Compound, System, Functional, Remark, QCC C_Q for In-115 [MHz]
amorphous In-Ga-O with In:Ga = 2:1, "In atom (bonded to 6 O; 2.69 Å from the defect) at two interstitial H from a split H2 (charge 0; as one H on metal and a hydroxyl; the metals nearest to either H are In at 1.7 Å, Ga at 2.5 Å, In at 2.7 Å, In at 2.8 Å and In at 3.0 Å)", HSE06 on r2SCAN geometries, "such values missed their lab check, which had only other elements; a learned potential made the glass", 167
amorphous In-Zn oxide (In:Zn = 2:1), "In atom (bonded to 5 O; 3.43 Å from the defect) at interstitial H (charge +1; as a hydroxyl; nearest metals Zn at 2.4 Å, Zn at 2.6 Å, In at 2.7 Å, In at 2.9 Å and In at 2.9 Å)", HSE06 on r2SCAN geometries, "such values missed their lab check, which had only other elements; a learned potential made the glass", 168
amorphous In-Ga-Zn oxide (In:Ga:Zn = 5:1:6), "In atom (bonded to 5 O; to 6 O without the defect; 3.40 Å from the defect) at interstitial H (charge -1; as a hydroxyl; nearest metals Zn at 2.6 Å, In at 2.7 Å, Ga at 2.8 Å, In at 2.9 Å and In at 2.9 Å)", HSE06 on r2SCAN geometries, "such values missed their lab check, which had only other elements; a learned potential made the glass; it may ionize in a larger cell; metals trap two of the electrons, and in HSE06 such forms are almost never as stable as charge +1", 246
"amorphous mixed oxide of indium, gallium and zinc in the atomic proportions 3:1:2", "In atom (bonded to 6 O; 3.07 Å from the defect) at an O vacancy holding two H (charge +2; as one H on metal and a hydroxyl; the missing O was bonded to 1 In and 2 Zn; nearest metals Zn at 1.9 Å, Zn at 2.0 Å, In at 2.1 Å, In at 3.3 Å and Ga at 3.4 Å)", LAK on r2SCAN geometries, "such values missed their lab check, which had only other elements; a learned potential made the glass", -280